Calculated properties

| Compound | System | Functional | Remark | Result |
|---|---|---|---|---|
| a-Al2O3 with an OH site density of 7.2 sites/nm² | reaction O-H* + MoOCl4 → O-MoOCl3* + HCl at a full inhibitor layer of ethanol (bound by EtOH + OH* → C2H5O* + H2O; 5.4 per nm²), A = 1.11 nm² per cell | r2SCAN+rVV10 | not checked against measurements; an unconfirmed saddle; one patch of a glass that a learned potential made; the slab has a lower form | apparent activation energy relative to the separated reactants -0.04 eV; transition-state energy relative to the adsorbed state 0.48 eV; change in transition-state energy on inhibition, inhibited minus uninhibited, most favourable site on each surface 1.23 eV |
| glassy SiO2 | reaction Si-O + CH3OH → Si-OCH3 + H-O of one molecule with one Si-O bond, for one representative 1.63 Å Si–O bond, attacked Si coordinated by 4 O, leaving O by 2 Si, Si–O–Si angle 126° | PBE0-D3(BJ) on r2SCAN+rVV10 geometries | barely checked against measurements; a learned potential made the glass; probably about 0.2 eV too low, to judge by coupled cluster on molecules; the highest of 2 saddles | transition-state energy relative to the gas-phase molecule and pristine glass 1.38 eV; activation barrier ΔE‡ referenced to the molecule's most stable precursor state at the bond 1.18 eV |
| amorphous organosilicate dielectric (SiCOH) averaging 0.67 methyl groups per silicon atom (simulated as Si27C18O45H54) | reaction Si-CH3 + H2S → Si-SH + CH4 of one molecule with one Si-CH3 bond, for one 1.84 Å Si–C bond selected for low transition-state energy, attacked Si coordinated by 3 O and 1 C, leaving C by 3 H and 1 Si, at 109°, 112° and 112° to the breaking bond | rev-vdW-DF2 on r2SCAN+rVV10 geometries | barely checked against measurements; the glass is a bond-switching model; probably about 0.2 eV too low, to judge by coupled cluster on molecules | transition-state energy relative to the gas-phase molecule and pristine glass 2.02 eV; activation barrier ΔE‡ referenced to the molecule's most stable precursor state at the bond 2.25 eV |
| pristine (100) surface of TiN | reaction Ru(EtCp)(dmpd) → Ru(EtCp)* + dmpd* (Ru(EtCp)(dmpd) = (2,4-dimethylpentadienyl)(ethylcyclopentadienyl)ruthenium) at a full inhibitor layer of aniline (bound by aniline → C6H6N* + ½ H2; 4.5 per nm²), A = 1.78 nm² per cell | rev-vdW-DF2//r2SCAN+rVV10 | not checked against measurements; a surface atom is drawn up, over an unknown barrier; from a constrained structure, not a true saddle; its electronic state is in doubt | apparent activation energy relative to the separated reactants 6.17 eV; transition-state energy relative to the adsorbed state 6.65 eV; change in transition-state energy on inhibition, inhibited minus uninhibited, most favourable site on each surface 5.80 eV |
| bare Mo(110) | reaction [C2H5S]* + MoCl5 → Cl* + [C2H5S]MoCl4 at a full inhibitor layer of ethanethiol (bound by EtSH → C2H5S* + ½ H2; 5.9 per nm²), 1.54 nm² cell | optB88-vdW//r2SCAN+rVV10 | not checked against measurements; from a constrained structure, not a true saddle; the products lie above the transition state; the top may be a constrained point on the way into the layer | apparent activation energy relative to the separated reactants -0.78 eV |
| a-HfO2 with an OH site density of 6.7 sites/nm² | reaction [C2H3O2]* + HfCp2Me2 → Me* + [C2H3O2]Hf(C5H5)2Me* (HfCp2Me2 = bis(cyclopentadienyl)dimethylhafnium) at a full inhibitor layer of acetic acid (bound by AcOH + OH* → C2H3O2* + H2O; 6.7 per nm²), A = 1.19 nm² per cell | r2SCAN+rVV10 | not checked against measurements; from a constrained structure, not a true saddle; one patch of a glass that a learned potential made | apparent activation energy relative to the separated reactants 1.07 eV; transition-state energy relative to the adsorbed state 1.89 eV |
| amorphous Si3N4, surface groups: 4.3 NH2/nm² + 4.3 NH/nm² | reaction N-H* + Ru(tmm)(CO)3 → N-Ru(CO)3(tmm·H)* (Ru(tmm)(CO)3 = tricarbonyl(trimethylenemethane)ruthenium) at a full inhibitor layer of butyltrihydroxysilane (bound by Si(nBu)(OH)3 + NH2* → SiC4H11O3* + NH3; 3.4 per nm²), A = 1.16 nm² per cell | r2SCAN+rVV10 | not checked against measurements; from a constrained structure, not a true saddle; its edge-sharing tetrahedra may be unusually reactive; one patch of a glass that a learned potential made; the slab has a lower form | apparent activation energy relative to the separated reactants 3.78 eV; transition-state energy relative to the adsorbed state 4.33 eV; change in transition-state energy on inhibition, inhibited minus uninhibited, most favourable site on each surface 3.41 eV |
| bare Cu(111) surface | reaction Hf(NMe2)4 → C8H23HfN4* + H* (by C-H scission; Hf(NMe2)4 = tetrakis(dimethylamido)hafnium) at a full inhibitor layer of butylphosphonic acid (bound by BuPO3H2 → PC4H10O3* + ½ H2; 5.4 per nm²), less one molecule per cell,, A = 1.48 nm² per cell | optB88-vdW//r2SCAN+rVV10 | not checked against measurements; a surface atom is drawn up, over an unknown barrier; from a constrained structure, not a true saddle; the inhibitors move aside, over an unknown barrier; the reference layer relaxed to a lower form | apparent activation energy relative to the separated reactants 2.08 eV; transition-state energy relative to the adsorbed state 2.82 eV |
| hydroxylated monoclinic ZrO2(-111), with 4.5 bridging OH per nm² | reaction HfCp2Cl2 → Hf(C5H5)2Cl* + Cl* (HfCp2Cl2 = dichlorobis(cyclopentadienyl)hafnium), 1.33 nm² cell | HSE06-D3(BJ)//r2SCAN+rVV10 | r2SCAN+rVV10 missed its lab check on barriers | apparent activation energy relative to the separated reactants -1.82 eV |
| bare W(110) surface | reaction HfCpCl3 → C5H4Cl3Hf* + H* (by C-H scission; HfCpCl3 = trichloro(cyclopentadienyl)hafnium) at a full inhibitor layer of aniline (bound by aniline → C6H6N* + ½ H2; 2.0 per nm²), A = 1.48 nm² per cell | rev-vdW-DF2//r2SCAN+rVV10 | not checked against measurements | apparent activation energy relative to the separated reactants -0.38 eV; transition-state energy relative to the adsorbed state 0.46 eV; change in transition-state energy on inhibition, inhibited minus uninhibited, most favourable site on each surface 2.07 eV; ΔE_rxn (separated reactants → adsorbed products) -0.72 eV |
| a-Ta2O5 with an OH site density of 4.7 sites/nm² | reaction O-H* + MoO2Cl2 → O-MoO2Cl* + HCl at a full inhibitor layer of butanethiol (bound by BuSH + OH* → C4H9S* + H2O; 3.1 per nm²), A = 1.27 nm² per cell | r2SCAN+rVV10 | not checked against measurements; one patch of a glass that a learned potential made; the slab has a lower form | apparent activation energy relative to the separated reactants -0.02 eV; transition-state energy relative to the adsorbed state 0.97 eV; change in transition-state energy on inhibition, inhibited minus uninhibited, most favourable site on each surface 1.23 eV; ΔE_rxn (separated reactants → adsorbed products) -0.42 eV; ΔE_rxn (separated reactants → separated products) -0.05 eV |
| a-TiO2 with an OH site density of 4.1 sites/nm² | reaction O-H* + Ru(tmm)(CO)3 → O-Ru(CO)3(tmm·H)* (Ru(tmm)(CO)3 = tricarbonyl(trimethylenemethane)ruthenium) at a full inhibitor layer of butanethiol (bound by BuSH + OH* → C4H9S* + H2O; 2.7 per nm²), A = 1.46 nm² per cell | rev-vdW-DF2//r2SCAN+rVV10 | not checked against measurements; a higher saddle may lie on the way; a surface atom is drawn up, over an unknown barrier; an unconfirmed saddle; one patch of a glass that a learned potential made | apparent activation energy relative to the separated reactants 0.98 eV; transition-state energy relative to the adsorbed state 1.63 eV; change in transition-state energy on inhibition, inhibited minus uninhibited, most favourable site on each surface 0.62 eV |
| bare Ru(0001) surface | reaction RuCp2 → C10H9Ru* + H* (by C-H scission; RuCp2 = bis(cyclopentadienyl)ruthenium) at a full inhibitor layer of 3-hexyne (bound by hexyne → C6H9* + ½ H2; 3.2 per nm²), less one molecule per cell,, A = 1.57 nm² per cell | rev-vdW-DF2//r2SCAN+rVV10 | not checked against measurements; an unconfirmed saddle | apparent activation energy relative to the separated reactants 0.92 eV; transition-state energy relative to the adsorbed state 1.38 eV; change in transition-state energy on inhibition, inhibited minus uninhibited, most favourable site on each surface 2.64 eV |
| hydrogenated amorphous silicon carbide (SiC:H) with 42% H (modelled as Si40C44H60) | reaction Si-C + NH3 → Si-NH2 + H-C of one molecule with one Si-C bond, at one 1.91 Å bond picked as typical, with the attacked Si bonded to 4 C, and the leaving C to 1 H and 3 Si at angles of 107°, 111° and 115° to the bond | rev-vdW-DF2 on r2SCAN+rVV10 geometries | barely checked against measurements; the glass is a bond-switching model; probably about 0.2 eV too low, to judge by coupled cluster on molecules | transition-state energy relative to the gas-phase molecule and pristine glass 3.80 eV; activation barrier ΔE‡ referenced to the molecule's most stable precursor state at the bond 1.82 eV |
| organosilicate glass (SiCOH) with one methyl group to three Si (modelled as Si30C10O55H30) | reaction Si-CH3 + H2 → Si-H + CH4 of one molecule with one Si-CH3 bond, at one 1.83 Å bond picked as typical, with the attacked Si bonded to 3 O and 1 C, and the leaving C to 3 H and 1 Si at angles of 110°, 111° and 112° to the bond | PBE0-D3(BJ) on r2SCAN+rVV10 geometries | barely checked against measurements; the glass is a bond-switching model; other bonds change too; probably about 0.2 eV too low, to judge by coupled cluster on molecules | transition-state energy relative to the gas-phase molecule and pristine glass 2.95 eV; activation barrier ΔE‡ referenced to the molecule's most stable precursor state at the bond 2.98 eV |
| hydrogenated amorphous silicon carbonitride (a-SiCN:H, 39 at.% H, Si36N22C28H54 cell) | reaction Si-H + H2 → Si-H + H2 of one molecule with one Si-H bond, site-averaged over 3 representative bonds | rev-vdW-DF2 on r2SCAN+rVV10 geometries | barely checked against measurements; the glass is a bond-switching model; probably about 0.2 eV too low, to judge by coupled cluster on molecules | transition-state energy relative to the gas-phase molecule and pristine glass 2.49 eV; activation barrier ΔE‡ referenced to the molecule's most stable precursor state at the bond 2.56 eV |
| organosilicate glass (SiCOH) with 25% of the bridging O atoms replaced by CH2 (Si32C16O48H32 supercell) | reaction Si-O + H2 → Si-H + H-O of one molecule with one Si-O bond, site-averaged over 3 representative bonds | r2SCAN on r2SCAN+rVV10 geometries | barely checked against measurements; the glass is a bond-switching model; probably about 0.2 eV too low, to judge by coupled cluster on molecules | transition-state energy relative to the gas-phase molecule and pristine glass 2.90 eV; activation barrier ΔE‡ referenced to the molecule's most stable precursor state at the bond 2.90 eV |
| bare C54-TiSi2(001) slab | reaction Ru(tmm)(CO)3 → Ru(tmm)(CO)2* + CO* (Ru(tmm)(CO)3 = tricarbonyl(trimethylenemethane)ruthenium) at a full inhibitor layer of (dimethylamino)trimethylsilane (bound by SiMe3(NMe2) → SiC3H9* + C2H6N*; 1.3 per nm²), A = 1.57 nm² per cell | r2SCAN+rVV10 | not checked against measurements; from a constrained structure, not a true saddle; the inhibitors move aside, over an unknown barrier; the slab has a lower form | apparent activation energy relative to the separated reactants -1.02 eV; change in transition-state energy on inhibition, inhibited minus uninhibited, most favourable site on each surface 1.37 eV |